{"compound": "Ti3Ta4VC4", "space_group": "P3m1", "system": "Nb substituting for Ti (site 1 of 3), 1 in 12", "method": "HSE06", "ΔE_sub [eV]": -0.04}
{"compound": "ScAl2", "space_group": "P63/mmc", "system": "Y substituting for Sc, 1 in 12", "method": "LDA", "remark": "doubtful: it includes the strain energy of another functional's geometry", "ΔE_sub [eV]": -0.06}
{"compound": "CsGaSe2", "space_group": "C2/c", "system": "Sn substituting for Ga, 1 in 8", "method": "r2SCAN", "remark": "doubtful", "ΔE_sub [eV]": 1.74}
{"compound": "CuHg2InS4", "space_group": "Pmn21", "system": "Pb_{Cu} defect, site fraction 1/4", "method": "r2SCAN", "ΔE_sub [eV]": 1.01}
{"compound": "Hf2Cr3Mn", "space_group": "R-3m", "system": "Zr_{Hf} defect, site fraction 1/8", "method": "r2SCAN-L", "remark": "doubtful: it includes the strain energy of another functional's geometry", "ΔE_sub [eV]": 0.24}
{"compound": "GaAlPSb", "space_group": "Pm", "system": "Ge_{Sb} defect (site 2 of 2), site fraction 1/8", "method": "HSE06", "remark": "doubtful: it includes the strain energy of another functional's geometry", "ΔE_sub [eV]": 0.90}
{"compound": "Mg4NiZn", "space_group": "Fmmm", "system": "Au_{Zn} defect, site fraction 1/4", "method": "optB88-vdW", "remark": "doubtful: it includes the strain energy of another functional's geometry", "ΔE_sub [eV]": -1.23}
{"compound": "Rb2PoBr6", "space_group": "Fm-3m", "system": "Sb_{Po} defect, site fraction 1/4", "method": "LDA", "remark": "doubtful: it includes the strain energy of another functional's geometry", "ΔE_sub [eV]": -0.13}
{"compound": "La2Pd3TiGe4", "space_group": "C222", "system": "Pt_{Pd} defect (5-fold site), site fraction 1/9", "method": "HSE06", "ΔE_sub [eV]": -0.39}
{"compound": "MgTe", "space_group": "R3m", "system": "As substituting for Te (site 1 of 3), 1 in 21", "method": "PBEsol", "remark": "doubtful", "ΔE_sub [eV]": 2.12}
{"compound": "La2Rh3ZnSi4", "space_group": "P-4m2", "system": "Au_{Rh} defect (5-fold site), site fraction 1/12", "method": "PBEsol", "ΔE_sub [eV]": 0.57}
{"compound": "TiS3", "space_group": "P21/m", "system": "Y substituting for Ti, 1 in 8", "method": "r2SCAN+D3(BJ)", "ΔE_sub [eV]": -0.38}
{"compound": "Ba2SrTaO6", "space_group": "P21/c", "system": "F_{O} defect (site 2 of 3), site fraction 1/24", "method": "r2SCAN", "ΔE_sub [eV]": -3.89}
{"compound": "Ti2MoSb", "space_group": "P4/mmm", "system": "Ta_{Ti} defect, site fraction 1/16", "method": "OFR2", "ΔE_sub [eV]": 0.65}
{"compound": "In2GaAlN4", "space_group": "P-42m", "system": "Pb substituting for Ga, 1 in 4", "method": "PET-OMat-S (machine-learned potential)", "ΔE_sub [eV]": 2.90}
{"compound": "Ga2PSb", "space_group": "I-42d", "system": "Ge substituting for P, 1 in 10", "method": "PBEsol", "ΔE_sub [eV]": 1.12}
{"compound": "AlAsSe3", "space_group": "C2/m", "system": "I substituting for Se (next to 2 Al and 1 As), 1 in 18", "method": "PET-OMAD-S+D3(BJ) (machine-learned potential)", "remark": "doubtful: it relaxed to a cell whose proportions differ from the given one's by over 8%", "ΔE_sub [eV]": -0.17}
{"compound": "wurtzite-stannite Cu2CdSiSe4", "system": "Au_{Cd} defect, site fraction 1/4", "method": "PBEsol", "ΔE_sub [eV]": 1.38}
{"compound": "ordered Ge0.75Si0.25", "space_group": "Pmma", "system": "Pb_{Ge} defect (site 3 of 3), site fraction 1/24", "method": "LDA", "remark": "doubtful: it includes the strain energy of another functional's geometry", "ΔE_sub [eV]": 1.14}
{"compound": "ordered Sr0.125Ca0.875", "space_group": "Fm-3m", "system": "Y_{Sr} defect, site fraction 1/4", "method": "r2SCAN", "ΔE_sub [eV]": 0.36}
{"compound": "BeAg2SiS4", "space_group": "I-4", "system": "B_{Si} defect, site fraction 1/5", "method": "mBEEF", "remark": "doubtful: it includes the strain energy of another functional's geometry", "ΔE_sub [eV]": 2.06}
{"compound": "Y2IrSi2", "space_group": "C2/m", "system": "Zn substituting for Si (next to 1 Ir, 1 Si and 7 Y), 1 in 12", "method": "PBEsol", "ΔE_sub [eV]": 1.25}
{"compound": "HfTe5", "space_group": "Cmcm", "system": "Sn substituting for Hf, 1 in 6", "method": "SCAN+rVV10", "remark": "doubtful", "ΔE_sub [eV]": 3.75}
{"compound": "Pb3Sn2S3Te2", "space_group": "Cm", "system": "Se_{S} defect (next to 5 Pb and 1 Sn), site fraction 1/9", "method": "r2SCAN", "ΔE_sub [eV]": -0.01}